- CFe2SiU (space group Cmcm, No. 63): PBEsol non-f band gap (PBEsol, valence from the Hubbard-I limit) 0.0 eV
- As2EuMg2 (space group P-3m1, No. 164): PBEsol non-f band gap (PBEsol, valence from the Hubbard-I limit) 1.0 eV